1. graphite (C) (P63/mmc), -1.2% (0001) biaxial strain: rev-vdW-DF2 computed band gap 0.00 eV; vs experiment: unstrained C (graphite, P63/mmc): band gap = 0.0 eV (0 K)
2. RuRhAgAl (F-43m): MACE-MPA-0 (machine-learned potential) volume 14.9 Å³/atom